Simulation summary

We ran r2SCAN on HSE06 geometries on the Si–N complex (Si_Ga–N_i) in gallium mononitride (GaN) (charge +1, spin 1/2, about Cs symmetry, nucleus: N with 1 N at 1.35 Å and 2 Ga at 1.90 Å, part of the defect and with the most spin) and found that its ¹⁴N nuclear quadrupole coupling constant is -3.49 MHz and its N↑ − N↓ in the atom's Voronoi cell is 0.662 electrons. We ran r2SCAN on HSE06 geometries on the F–N complex (F_O–N_O) in hafnium dioxide (HfO2) in #29 (charge -1, spin 1/2, on the O site with 3 Hf at a mean 2.10 Å and the O site with 4 Hf at a mean 2.18 Å, about C1 symmetry, nucleus: N with 4 Hf at 2.09 to 2.20 Å, part of the defect, 4.64 Å from the atom with the most spin) (remark: this charge is never the stable one; the electron may be partly the host's own) and found that its ¹⁴N nuclear quadrupole coupling constant is 0.69 MHz and its N↑ − N↓ in the atom's Voronoi cell is 0.000 electrons.